Simulation summary

| Formula | Symmetry | System | Functional | Remark | Result |
|---|---|---|---|---|---|
| nickel disilicide (NiSi2) | - | type A step (close-packed edge, {100}-type riser) between (111) terraces, fluorite-type, stepped (113) surface, no reconstruction, full Si-Ni-Si terrace termination, terrace width = 5.5 Å, step height = 1 layer, minimum-energy edge (PBEsol, mid-range μ), CN_min = 5 (Si), stoichiometric | LDA on rescaled PBEsol geometries | the same calculation in r2SCAN+rVV10 missed its lab check | step formation energy E_step per unit cell along the step 699 meV; step energy per unit length 184.2 meV/Å |
| cubic tantalum metal (Ta) | Im-3m | under uniaxial tension along [100], all other stress components relaxed | DFT-r2SCAN | - | ε_trans along [010] at ε_axial = +15% -5.0 %; ε_trans along [010] at ε_axial = +16.4% -5.4 %; ε_trans along [010] at ε_axial = +17.5% -5.8 %; ε_trans along [010] at ε_axial = +18.1% -6.0 %; ε_trans along [010] at ε_axial = +18.8% -6.2 %; ε_trans along [010] at ε_axial = +20% -6.7 % |
| methyl-functionalized amorphous SiO2 (model of SiOCH) with 2.8 Si-CH3/nm² and 1.4 OH/nm² | - | reaction RuCpEt(CO)2 → Ru(C5H5)Et(CO)* + CO (RuCpEt(CO)2 = dicarbonyl(cyclopentadienyl)(ethyl)ruthenium), A = 1.45 nm² per cell | r2SCAN+rVV10 | one patch of a glass that a learned potential made; the slab may have a lower form | length of the new Ru-O bond in the product 2.26 angstrom |
| In_Ga at the 180° (21-30) domain wall in wurtzite GaN | - | IDB*, kink density 1 per 2.5 cells, wall displacement via kink migration, charge 0, wall coverage one defect per 87 Å² | HSE06 on r2SCAN+rVV10 geometries | not checked against measurements | E_b to the domain wall (positive if attractive) 0.017 eV; abs(E_domain 1 − E_domain 2) of the defect 0.000 eV |
| the reaction SiClCH3* → SiCH3* + Cl* on Ru(0001) | - | - | r2SCAN+rVV10//rev-vdW-DF2 | not checked against measurements | reaction energy with each species adsorbed separately -0.85 eV |
| phosphosilicate glass with one P to eight Si (modelled as Si32P4O74) | - | reaction P-O + NH3 → P-NH2 + H-O of one molecule with one P-O bond, at one 1.56 Å bond picked as typical, with the attacked P bonded to 4 O, and the leaving O to 1 P and 1 Si at an angle of 143° to the bond | transition-state theory on r2SCAN+rVV10 | not checked against measurements; the glass is a bond-switching model; other bonds change too; may be several orders of magnitude too high; the highest of 2 saddles; the H passes by way of another atom; includes the molecule's move from another atom, where it may react more easily; a higher saddle may lie on the way; no tunnelling or back reaction | base-10 logarithm of the unimolecular rate constant in s⁻¹ for reaction of the pre-reactive complex at 25 °C -19.9 |
| homogeneous gas reaction in which ScBr3 and AlI3 swap ligands to yield ScBr2I and AlBrI2 | - | - | r2SCAN-D4//ωB97X-D3(BJ) | not checked against measurements | H(products) − H(reactants) at 298 K 1.7 kJ mol⁻¹ |
| cubic carbon (C) | Fd-3m | As_{C}-V_{C}, charge 0, spin 1/2, about C2h symmetry, nucleus: C with 4 C at 1.52 to 1.55 Å, 2.44 Å from the atom with the most spin, mean of 4 alike | PBEsol on HSE06 geometries | - | A_iso(¹³C) 5.57 MHz; dipolar ¹³C hyperfine coupling constant T (A∥ = a_iso + 2T) 2.03 MHz; Voronoi spin population of the atom 0.014 electrons |
| cuprite copper(I) oxide | - | hydrogen interstitial migration, path: the lowest for long-range travel, charge +1 | DFT-r2SCAN | not checked against measurements | lowest eigenvalue of the saddle-point elastic dipole tensor relative to the orientation-averaged ground state (positive for lattice expansion) 0.7 eV; intermediate principal component of the activation elastic dipole, saddle point minus orientation-averaged ground state (positive if it expands the crystal) 1.2 eV; ΔP_max, largest principal elastic dipole of the transition state after subtracting the orientation-averaged ground-state dipole (positive for dilatation of the crystal) 1.4 eV |
| zinc-blende gallium(III) arsenide | - | Si_{Ga}-V_{Ga}, charge -2, atom: As with 3 Ga at 2.42 Å, 2.2 Å from the defect | HSE06 ΔSCF on r2SCAN geometries | such values missed their lab check; one k-point can split like atoms by about 0.3 eV | change in arsenic 3d binding energy from its perfect-crystal value -1.18 eV |
| the aqueous cleavage of the Al-N bond of Al(OH)2(H2O)-NHAl(OH)2(H2O) (a cluster model of AlN) by HF | - | 3 further explicit waters, etchant at 1 mol/L, a path on which the metal first binds the new group | PBE0-D3(BJ)/SMD//B3LYP-D4 | this method missed its lab check; includes the metal's uptake of water; the metal may hold too few waters; forms with a further bridge, which can be much lower, were left out | ΔG of the reactant complex vs. separated reactants (25 °C) -10.3 kJ mol⁻¹; Gibbs energy of activation for TS1 measured from the separated reactants (Al-F formation and H transfer, 25 °C) 7.0 kJ mol⁻¹; G(intermediate) − G(separated reactants) at 25 °C (bond intact, new non-aqua ligand on the metal) -49.4 kJ mol⁻¹; Gibbs free energy of TS2 (Al–N bond cleavage) relative to the separated reactants at 25 °C 2.8 kJ mol⁻¹; G_rel of the product complex (25 °C, reference: infinitely separated reactants) -81.4 kJ mol⁻¹ |
| amorphous Al2O3 with 7.2 OH per nm² | - | reaction O-H* + Mo(PhEt)2 → O-Mo(PhEt)(PhEt·H)* (Mo(PhEt)2 = bis(ethylbenzene)molybdenum) at a full inhibitor layer of ethanol (bound by EtOH + OH* → C2H5O* + H2O; 5.4 per nm²), 1.11 nm² cell | optB88-vdW//r2SCAN+rVV10 | not checked against measurements; a spectator ligand has slipped on or left its metal; from a constrained structure, not a true saddle; one patch of a glass that a learned potential made; the slab has a lower form | energy of the transition state with respect to the separated reactants 2.39 eV; change in transition-state energy on inhibition, inhibited minus uninhibited, most favourable site on each surface 2.36 eV |
| gas-phase ion-pair formation e⁻ + As(OEt) → As⁻ + OEt⁺ (rearranged) + e⁻ | - | - | B2GP-PLYP-D3(BJ)//ωB97X-D3(BJ) | not checked against measurements | thermochemical onset at 0 K 8.32 eV |
| β-silicon nitride | - | C_{Si}-V_{N}, charge +1, Cs symmetry, atom: the defect's C, with 3 N as neighbours | DFT-r2SCAN | - | on-site IFC along the stiffest principal axis (rest of the lattice fixed) 53.2 eV/Å²; on-site IFC (intermediate axis, other atoms fixed) 46.9 eV/Å²; minimum principal value of the onsite force-constant tensor Φ_ii (all other atoms clamped) 20.0 eV/Å² |
| N on O's site in amorphous In-Ga-Zn oxide (In:Ga:Zn = 1:4:1) | - | at an O site originally bonded to Ga at 1.83 Å, Ga at 1.92 Å, Ga at 2.15 Å, Fermi level at the conduction band minimum, against ½N2 and ½O2 | DFT-r2SCAN | a learned potential made the glass; not checked against measurements, and a related check on crystals missed; one site in one model | E_form, charge state -1 3.57 eV |
| aqueous cleavage of the Si-Br bond of Si(SiH3)3-Br (a cluster model of silicon after a halogen's etch) by HO2⁻ (keeping its O-O bond) | - | 3 added explicit waters, c(etchant) = 1 mol/L, along the associative path | PBE0-D3(BJ)/SMD//B3LYP-D4 | this method missed its lab check; no saddle was found, so a constrained structure stands in for it; in ωB97M-V/SMD it lies below a neighboring minimum, so is no barrier from that side | activation free energy from the separated reactants to the first transition state (Si–O bond formation) at 25 °C 27.7 kJ mol⁻¹ |
| tetragonal ZrO2:Y,Nb (P42/nmc, 12.5% Y and 12.5% Nb relative to all cations) | - | zero stress, one Zr24Y4Nb4O64 special quasirandom structure (SQS) | DFT-PBEsol | the same calculation in r2SCAN+rVV10 missed its lab check | average clamped static dielectric constant 38.3; ε_min^S (static, smallest principal value) 24.8; intermediate principal low-frequency dielectric constant at constant strain, ionic plus electronic 43.1; largest principal static dielectric constant at fixed strain 46.9 |
| hexagonal aluminum diboride (AlB2) | P6/mmm | DFT-r2SCAN optimised crystal structure | r2SCAN + Boltzmann transport with a constant mean free path | not checked against measurements | three-axis average of the transverse orbital MR at a field-mean free path product of 100 T nm 0.20 %; three-axis average of the transverse orbital MR at a field-mean free path product of 1000 T nm 7.7 %; three-axis-averaged longitudinal orbital magnetoresistance at Bλ = 100 T·nm 0.050 %; three-axis-averaged longitudinal orbital magnetoresistance at Bλ = 1000 T·nm 2.5 % |
| Mg-doped InGaZnO4 (R3m, 25% of Zn sites substituted, 3.1×10²¹ cm⁻³) | - | ordered uncharged dopants in a crystal with separate gallium and zinc layers, r2SCAN-optimized lattice of the undoped material, spin-orbit effects ignored | HSE06 on r2SCAN geometries | not checked against measurements | Ω_cell × rms electron–dopant matrix element M_kk′ for k and k′ 1.12 Å⁻¹ apart at 2.69 eV from the band edge 8 eV Å³ |
| Zr4Al3 | P6/mmm | interstitial Al | LAK + defect scattering theory | not checked against measurements; a host atom left its site as it relaxed | direction-averaged residual resistivity per atomic percent in the dilute limit 53.1 μΩ cm per at.% |
| [Ta(O2)2(OH)2(H2O)]⁻ dissolved in water | - | pentagonal bipyramidal, singlet, ligand bound by 4 O; ligand, in any protonation state: peroxide | ωB97M-V/SMD//B3LYP-D4 with 12 explicit outer waters | - | combined IAO charge of all outer-sphere H2O molecules -0.16 e |
| (110) surface of tungsten carrying 3.5 I per nm² on the terrace | - | etch step *WI3 + *I → WI4(g) (the W is an adatom, and takes I from the terrace), surface area of 1.13 nm² per cell | r2SCAN+rVV10 | other bonds change too | ZPVE correction to the reaction barrier -0.01 eV |
| scission of the Si-N bond of Si(OH)3-N(SiH3)2 (a Si3N4 model cluster) by OH⁻ in aqueous solution | - | 3 added explicit waters, c(etchant) = 1 mol/L, along the associative path | ωB97M-V/C-PCM//B3LYP-D4 | this method missed its lab check; ωB97M-V's Si-N barriers are far below those from measured etch rates | maximum Gibbs energy rise from the reactants or any minimum to a later transition state at 25 °C 65.9 kJ mol⁻¹; log10 of the per-bond transition state theory rate in s⁻¹ at 25 °C in 1 M etchant 1.2 |
| amorphous InGaZnO4 | - | O atom (bonded to 2 Ga and 1 Zn; to 1 Ga and 3 Zn without the defect; 2.66 Å from the defect) at interstitial H (charge -1; as H on metal; nearest metals Ga at 1.6 Å, Zn at 1.7 Å, In at 2.9 Å, Zn at 3.0 Å and Zn at 3.5 Å) | LAK on r2SCAN geometries | such values missed their lab check; a learned potential made the glass; usually not the lowest form at this charge; includes a lasting rearrangement of the glass | ¹⁷O quadrupole coupling constant (C_Q) 5.22 MHz |
| adsorbed Si2H6 on bare Ti(0001) | - | coverage 0.84 per nm², reacted: split into Si2H2 (on Ti) and 4 × H (on Ti), 4 Si-H bonds opened | r2SCAN+rVV10 | this method missed its lab check; the slab's magnetism is unchecked; the slab's magnetism is probably much exaggerated | E_ads for reactive adsorption from the gas phase (negative if exothermic) -7.19 eV |
| reaction Ni(tmeda)* → Ni* + tmeda* on Al/Ni-terminated NiAl(110) | - | tmeda: tetramethylethylenediamine | harmonic transition-state theory on optB88-vdW//rev-vdW-DF2 | the same calculation in rev-vdW-DF2 missed its lab check on barriers; DFT didn't follow the whole path | log10 of the forward rate constant in s⁻¹ at 200 °C 3.4; log10 of the forward rate constant in s⁻¹ at 300 °C 5.1; log10 of the forward rate constant in s⁻¹ at 400 °C 6.2; common logarithm of the rate constant of the back reaction in s⁻¹ per site, at 300 °C and unit coverages 10.1 |
| Ba–La pair (neutral atoms, isolated) | - | lowest state found, impact parameter b = 0, vs. E_cm | scalar-relativistic CCSD(T) | not checked against measurements | minimum internuclear distance at a collision energy of 1 eV 2.524 angstrom; minimum internuclear distance at a collision energy of 3 eV 2.312 angstrom; minimum internuclear distance at a collision energy of 10 eV 2.023 angstrom; minimum internuclear distance at a collision energy of 30 eV 1.723 angstrom; minimum internuclear distance at a collision energy of 100 eV 1.375 angstrom; minimum internuclear distance at a collision energy of 300 eV 1.043 angstrom |
| splitting of molecularly adsorbed N2 into 2 N adatoms on the Si-terminated PtSi(011) facet (axes ordered b < a < c) | - | - | harmonic transition-state theory on optB88-vdW//rev-vdW-DF2 | the same calculation in rev-vdW-DF2 missed its lab check on barriers; the surface itself rearranges; a structure isn't fully relaxed; a lower minimum than the products' lies just after the saddle; a much lower path may exist | common logarithm of the rate constant of the back reaction in s⁻¹ per site, at 300 °C and unit coverages -2.4 |
| bare Mo(110) | - | reaction MoCl5 → MoCl4* + Cl* at a full inhibitor layer of 2,2,6,6-tetramethyl-3,5-heptanedione (enol) (bound by Hthd → C11H19O2* + ½ H2; 1.3 per nm²), 1.54 nm² cell, gas at 10 Pa | transition-state theory on r2SCAN+rVV10 | not checked against measurements; an upper limit; other bonds change too; with estimated vibrations | log10 of the site-normalised net rate (s⁻¹) at 250 °C, parallel reactions not considered 4.1; log10 of the site-normalised net rate (s⁻¹) at 400 °C, parallel reactions not considered 4.1; log10 of the site-normalised net rate (s⁻¹) at 550 °C, parallel reactions not considered 4.0 |
| O⁺ fragment ion production via e⁻ + BiOCl → BiCl + O⁺ + 2e⁻ in the gas phase | - | - | CCSD(T)//ωB97X-D3(BJ) | not checked against measurements | thermochemical onset at 0 K 17.01 eV |
| H(ads) on Rh(111) with an existing CH3 coverage of 6.0 nm⁻² | - | in-plane cell area 1.01 nm² | rev-vdW-DF2 | the search may have missed a lower arrangement of the layer | adsorbate net charge from Bader charge analysis -0.18 e; adsorbate-induced work function change 0.19 eV; upper end of the adsorbate's harmonic vibrational spectrum 1093 cm-1 |
| F⁺ fragment ion production via e⁻ + PtF2 → PtF + F⁺ + 2e⁻ in the gas phase | - | - | B2GP-PLYP-D3(BJ)//ωB97X-D3(BJ) | not checked against measurements | thermochemical onset at 0 K 21.82 eV |